DFT results

According to r²SCAN+U, the rubidium copper oxide Rb3CuO2 [P21/c, no. 14] has a lattice thermal conductivity along the a axis at 300 K from the Boltzmann transport equation with r2SCAN+U of 0.79 W/(m K), a r2SCAN+U phonon thermal conductivity in the b direction at 300 K from the Boltzmann transport equation of 0.74 W/(m K), a c-axis lattice thermal conductivity at 300 K from the Boltzmann transport equation with r2SCAN+U of 0.73 W/(m K), a maximum directional κL at 300 K from the r2SCAN+U phonon Boltzmann transport equation of 0.87 W/(m K), a phonon mean free path at 50% cumulative lattice thermal conductivity at 300 K (BTE, r2SCAN+U) of 12.1 nm and an average κL at 300 K without isotope scattering (r2SCAN+U, phonon BTE) of 0.77 W/(m K).